Computed values

At the r²SCAN with HSE06 band edges level, a vacancy on the gallium sublattice (V(Ga)) in Cu2GaAlO4 in P-3m1, no. 164 (remark: further charges may be stable) shows a unpaired electrons (charge -2) of 1 and a unpaired electrons (charge -3) of 0.00.

At the r²SCAN+rVV10 with HSE06 band edges level, a vacancy on the tin sublattice (V(Sn)) in Zn2SnSe4 in I-4, no. 82 (remark: further charges may be stable) shows a unpaired electrons (charge +2) of 0.00, a unpaired electrons (charge +1) of 1, a unpaired electrons (charge 0) of 0.00 and a unpaired electrons (charge -1) of 1.

According to r²SCAN with HSE06 band edges, a nitrogen dopant on an oxygen site (N(O)) in titanite (calcium titanium silicate) in C2/c, no. 15 (8f site at (0.1, 0.21, 0.62)) (remark: further charges may be stable) has a unpaired electrons (charge +3) of 0.00, a unpaired electrons (charge +2) of 1 and a unpaired electrons (charge -1) of 0.00.

According to r²SCAN with HSE06 band edges, Mo on V's site in Sr2V2O7 in C2/m has a unpaired electrons (charge +1) of 0.00 and a unpaired electrons (charge 0) of 1.

According to r²SCAN+rVV10 with HSE06 band edges, a fluorine dopant on an oxygen site (F(O)) in tungsten oxytetrabromide (WOBr4) in I4, no. 79 (remark: further charges may be stable) has a unpaired electrons (charge +1) of 0.00 and a unpaired electrons (charge 0) of 1.

According to r²SCAN+rVV10 with HSE06 band edges, an aluminum dopant on a tin site (Al(Sn)) in Cs2Sn(NH2)6 in P-3, no. 147 has a unpaired electrons (charge +1) of 0.00, a unpaired electrons (charge 0) of 1 and a unpaired electrons (charge -1) of 0.00.

According to r²SCAN+rVV10 with HSE06 band edges, a fluorine dopant on a sulfur site (F(S)) in niobium trisulfide (NbS3) in P21/c, no. 14 (Wyckoff 4e, x = 0.13, y = 0.07, z = 0.92) (remark: further charges may be stable) has a unpaired electrons (charge 0) of 1 and a unpaired electrons (charge -1) of 0.00.

According to r²SCAN with HSE06 band edges, a vacancy on the aluminum sublattice (V(Al)) in orthorhombic silver aluminate has a unpaired electrons (charge 0) of 3, a unpaired electrons (charge -1) of 2 and a unpaired electrons (charge -2) of 1.